Computed values

Sc6TaO12 (scandium tantalum oxide) [No. 148] by HSE06 -> computed E_gap 0.00 eV
SrLa2HfO6 (strontium lanthanum hafnium oxide) [No. 146], substitutional N impurity at the O site (next to 1 Hf, 2 La and 1 Sr), 1 out of 18 by r2SCAN+D3(BJ)-ATM (remark: doubtful: it includes the strain energy of another functional's geometry) -> energy of substitution 5.52 eV
PdCuF6 [R-3], Ni substituting for Cu, 1 in 4 by vdW-DF-C09 -> N(E) within ~0.4 eV of EF 0.362 states/eV per atom, spin polarization near the Fermi level -75.72 %, total spin magnetic moment of the cell 4.992 μ_B, highest spin moment of any atom 1.607 μ_B
MnFe2Ni2 intermetallic [No. 166] by PET-OMat-S (machine-learned potential) -> polycrystalline shear modulus in the Voigt-Reuss-Hill approximation 40.06 GPa, Hill Young's modulus EH 110.5 GPa, stiffness matrix element C11 253.9 GPa, stiffness matrix element C12 90.81 GPa, stiffness matrix element C13 87.39 GPa, stiffness matrix element C33 338.5 GPa